Compound & Symmetry & System & Theory & Remark & Result \\
\hline
hydroxylated α-Al2O3(1-102), with 4.1 terminal OH and 4.1 bridging OH per nm² & - & O atom (bonded to C, and to Al of the surface; accepting an H bond from O) of intact adsorbed acetic acid, coverage 0.82 per nm² & r²SCAN+rVV10 & a bond of the surface opens & r(O-C) 1.34 Å; oxygen–aluminum bond distance to the surface 1.78 Å; H···acceptor distance of the hydrogen bond accepted from O 2.26 Å; height above the topmost non-hydrogen atom of the adsorbate-free surface -0.1 Å \\
Pt & Fm$\bar{3}$m & I at a vacancy trap site & r²SCAN+rVV10 on rescaled r²SCAN geometries & not checked against measurements; run without spin, though r2SCAN would give the crystal moments; the small cell strains the interstitial, raising its energy & log₁₀ c$_{v}$ for 50% I trapping at 100 °C (c$_{v}$ in vacancies per host atom) -79.8; log₁₀ c$_{v}$ for 50% I trapping at 400 °C (c$_{v}$ in vacancies per host atom) -44.4; log₁₀ c$_{v}$ for 50% I trapping at 800 °C (c$_{v}$ in vacancies per host atom) -28.0 \\